DFT results

Calculations on a neutral In-on-Al antisite in InAlNSb (space group R3m) (28-atom cell) with LDA yield a density of states within about 0.4 eV of the Fermi level of 0.242 states/eV per atom.

With PBEsol, we obtain for NiP2SnSe6 (space group C2) a calculated band gap of 0.00 eV.

Calculations on a (010)-oriented Ti3CN2 surface (space group Immm) (8.5 Å film) with PBEsol yield a work function of 3.23 eV.

With rev-vdW-DF2, we obtain for ordered SnS0.25Se0.5Te0.25 (space group Pm) a calculated smallest direct gap of 0.783 eV.